DFT results

| Formula | Space group | System | Method | Remark | Result |
|---|---|---|---|---|---|
| Sr$_{2}$Pd$_{3}$InGe$_{4}$ | C222, #21 | Sb replacing Ge (site 2 of 3), 1 in every 12 substituted | r²SCAN+SOC | doubtful: it includes the strain energy of another functional's geometry | substitution energy -0.09 eV |
| Ni$_{5}$Al | - | (010)-oriented slab, thickness ≈ 11 Å, indexed as {110} in the underlying cubic cell, Cu substituted for the outermost Ni | HSE06 hybrid DFT | - | magnetic moment 0.32 μB/atom |
| ZrCuSiP | P4/nmm | neutral P-on-Si antisite, 32-atom cell, from the pure elements | DFT-LDA | doubtful: it includes the strain energy of another functional's geometry | formation energy -0.35 eV |
| BaFe$_{2}$Se$_{4}$ (100) | I4/m, #87 | 7.7 Å thick | GGA-PBEsol | doubtful | surface energy 0.25 J/m2 |
| InAlSe3 | R3m | - | LDA+SOC | doubtful: it includes the strain energy of another functional's geometry | formation energy -0.61 eV/atom |
| 2H-silver aluminum oxide | - | Ni replacing Ag, 1 in every 8 substituted | SCAN+rVV10 | - | net spin moment of the cell 1 μB; largest spin moment on one atom 0.815 μB |
| MnGa5 | I4/mcm | Ge substituting for Ga (9-fold site), 1 in 20 | HSE06 hybrid DFT | - | density of states within about 0.4 eV of the Fermi level 0.351 states/eV per atom; spin polarisation near the Fermi level -37.23 %; largest spin moment on one atom 3.409 μB |
| YMnGeO5 | P-1 | neutral Mn-on-Ge antisite, 32-atom cell | PBEsol+DMFT | - | largest lasting moment of a d shell in the paramagnet 3.902 μB; largest instantaneous moment of a d shell 3.984 μB |
| ordered Cd$_{0.75}$Hg$_{0.25}$S | Pm, #6 | - | GGA-PBEsol | - | formation energy -0.51 eV/atom |
| Hf$_{3}$Fe$_{2}$Ni | P4/mmm, #123 | Pd replacing Ni, 1 in every 4 substituted | HSE06 hybrid DFT | - | substitution energy -0.62 eV |
| Ni$_{4}$Ag$_{5}$ | I4/mmm, #139 | - | PBEsol+DMFT | - | computed band gap 0.00 eV |
| Zr2C | P-3m1 | - | r2SCAN meta-GGA | - | volume 17.5 Å³/atom |
| CaY$_{4}$Rh$_{5}$ (101) | P4/mmm, #123 | 10.0 Å thick | GGA-PBEsol | - | surface energy 1.86 J/m2 |
| PbCd$_{3}$Se$_{2}$Te$_{2}$ | Cm, #8 | As replacing Te (next to 4 Cd), 1 in every 8 substituted | DFT-LDA | doubtful | net spin moment of the cell 0.002 μB; largest spin moment on one atom 0.000 μB |
| AuSnSb$_{2}$ | Cmmm, #65 | - | PET-OMat-S (machine-learned potential) | - | volume 26.7 Å³/atom |
| CsNiI$_{3}$ (10$\bar{1}$0) | P6$_{3}$/mmc, #194 | 13.7 Å thick | HSE06 hybrid DFT | not the ground state | surface energy 0.07 J/m2 |
| ordered Ta$_{0.2}$Nb$_{0.8}$Mo (110) | P4/mmm, #123 | 4.5 Å thick | GGA-PBEsol | - | surface energy 2.89 J/m2 |
| HfTi$_{2}$Zn$_{3}$ | P4/mmm, #123 | neutral Zn vacancy (next to 8 Ti and 6 Zn), 24-atom supercell | r²SCAN+SOC | - | computed gap between filled and empty levels 0.000 eV |
| Al$_{2}$Si$_{2}$SO$_{5}$ | Cm, #8 | - | GGA-PBEsol | - | mean electronic relative permittivity 3.941; long-wavelength refractive index (mean over directions) 1.985 |
| Ca$_{5}$Mg$_{4}$Y | P4/mmm, #123 | neutral Y vacancy, 40-atom supercell | r2SCAN meta-GGA | - | density of states within about 0.4 eV of the Fermi level 0.952 states/eV per atom |
| RuFeAl$_{2}$ | Fm$\bar{3}$m, #225 | Si replacing Al, 1 in every 16 substituted | r2SCAN meta-GGA | doubtful: the cells may differ in a second way, such as a distortion that only some of them made, so their differences needn't come from the stated change | density of states within about 0.4 eV of the Fermi level 0.424 states/eV per atom; spin polarisation near the Fermi level -17.24 %; net spin moment of the cell 7.452 μB; largest spin moment on one atom 2.383 μB |
| Rb2SeCl6 | Fm-3m | neutral Cl-on-Se antisite, 36-atom cell | HSE06 hybrid DFT | - | computed widest gap near the Fermi level 0.944 eV; computed gap between filled and empty levels 0.798 eV; net spin moment of the cell 1 μB; largest spin moment on one atom 0.402 μB |
| AuBi (110) | Fm$\bar{3}$m, #225 | 14.4 Å thick | r²SCAN+SOC | - | work function 4.43 eV |
| BaAg$_{2}$Sn$_{2}$ (100) | I4/mmm, #139 | 9.6 Å thick | HSE06 hybrid DFT | doubtful: it includes the strain energy of another functional's geometry | surface energy 0.71 J/m2 |